Relaxed structures from a DFT study of a free-standing (001) film of 2 cation layers cut from polar orthorhombic (Pca21) ZrO2; polar axis c, with 2 H2O taken up on each face per 27 Å² cell

They can include metastable forms, forms that only their symmetry keeps from distorting, and reference structures, such as a clean host or a free molecule. Many lattices were held, and may come from another functional. Learned potentials proposed many of the starting structures, and made any amorphous part.

A film (8 H, 12 O and 4 Zr atoms), relaxed in r2SCAN+rVV10:
24
Lattice="5.0622 0 0 0 5.2732 0 0 0 20.8" pbc="T T F"
H 2.606 3.783 6.988
H 0.088 3.761 7.218
H 3.72 0.205 7.725
H 1.079 2.119 7.799
O 2.127 3.482 7.764
O 2.981 0.819 7.922
O 4.708 4.09 8.008
O 0.405 1.485 8.118
Zr 3.711 2.425 9.099
Zr 1.381 5.096 9.076
O 2.708 3.861 10.289
O 2.287 1.246 10.354
O 0.219 4.468 10.583
O 4.76 1.838 10.671
Zr 3.768 0.18 11.697
Zr 1.275 2.815 11.678
O 2.176 4.533 12.737
O 2.838 1.897 12.779
O 0.324 1.033 12.945
O 4.704 3.683 12.918
H 3.523 2.587 12.979
H 1.496 5.226 12.955
H 0.081 1.368 13.812
H 4.969 4.021 13.778
